Simulation summary

DFT-PBEsol run on InNaS2 [No. 160] finished: lowest optical phonon at the zone centre (negative if imaginary) = 106.1 cm⁻¹, mean electronic relative permittivity = 6.000, long-wavelength refractive index (mean over directions) = 2.450
DFT-PBEsol run on Sc2SeTe [No. 194] finished: lowest optical phonon at the zone centre (negative if imaginary) = 81.50 cm⁻¹, resistivity from phonons at 300 K (in the basal plane) = 29.41 μΩ cm, resistivity from phonons at 300 K (along c) = 59.50 μΩ cm, electron-phonon coupling constant λ = 0.163, electrons' mean free path at 300 K = 11.77 nm
EAM (force field) run on Al5CoNi [No. 8] finished: lowest optical phonon at the zone centre (negative if imaginary) = 108.3 cm⁻¹
DFT-r2SCAN run on Ag2Cu2Zn [No. 139], lattice fixed to that of Pd2Ag2Zn finished: lowest optical phonon at the zone centre (negative if imaginary) = 67.89 cm⁻¹
DFT-PBEsol run on In2S3 [No. 167], biaxially strained by -0.5% in the (10-10) plane finished: lowest optical phonon at the zone centre (negative if imaginary) = 62.24 cm⁻¹
PET-OMAD-S (machine-learned potential) run on Al2In3N2P3 [No. 160] finished: lowest optical phonon at the zone centre (negative if imaginary) = 35.70 cm⁻¹
DFT-PBEsol run on Mn3Nb2Sc [No. 123], at 2 gigapascals finished: lowest optical phonon at the zone centre (negative if imaginary) = 85.19 cm⁻¹
DFT-PBEsol run on In2Li2STe3 [No. 5] finished: lowest optical phonon at the zone centre (negative if imaginary) = 46.80 cm⁻¹, mean electronic relative permittivity = 7.116, long-wavelength refractive index (mean over directions) = 2.667